Compound  Symmetry  Method  Remark  Result
KAl2NbO6  R3  r²SCAN+D3(BJ)  doubtful  directional harmonic mean hole mass ⟨1/m_h*⟩⁻¹ 3.559 m₀
BaGa2O4  Ama2  r²SCAN+D4  -  directional harmonic mean hole mass ⟨1/m_h*⟩⁻¹ 1.559 m₀; highest Gamma-point phonon wavenumber of the calculated cell 808.6 cm-1
BSi2As  I-42d  TASK  -  directional harmonic mean hole mass ⟨1/m_h*⟩⁻¹ 0.244 m₀
InFeCl6  P-1  r²SCAN+rVV10  doubtful  directional harmonic mean hole mass ⟨1/m_h*⟩⁻¹ 1.392 m₀
Rb2CaPbO4  P2/m  DFT-r2SCAN  -  directional harmonic mean hole mass ⟨1/m_h*⟩⁻¹ 1.465 m₀; highest Gamma-point phonon wavenumber of the calculated cell 461.7 cm-1
Cs2SrCl4  I4/mmm  PBEsol+D3  -  directional harmonic mean hole mass ⟨1/m_h*⟩⁻¹ 2.992 m₀; arithmetic mean of the Voigt and Reuss shear moduli 9.16 GPa; Hill-averaged Young's modulus 24.08 GPa; second-order elastic constant C11 53.02 GPa; second-order elastic constant C12 5.61 GPa
Cu2SiCl6  R3  rVV10  doubtful  directional harmonic mean hole mass ⟨1/m_h*⟩⁻¹ 3.257 m₀
Ba2AlTaO6  Fm-3m  r²SCAN+rVV10  doubtful  directional harmonic mean hole mass ⟨1/m_h*⟩⁻¹ 1.217 m₀
Cs2SnTeO6  R3  TASK  doubtful  directional harmonic mean hole mass ⟨1/m_h*⟩⁻¹ 7.923 m₀
Mg2In2O5  R3m  DFT (LDA)  -  directional harmonic mean hole mass ⟨1/m_h*⟩⁻¹ 2.287 m₀
Zn2SbBr  I-42d  PBEsol+U  doubtful  directional harmonic mean hole mass ⟨1/m_h*⟩⁻¹ 2.612 m₀
AgCuAl2Te4  I-42m  mTASK  -  directional harmonic mean hole mass ⟨1/m_h*⟩⁻¹ 0.373 m₀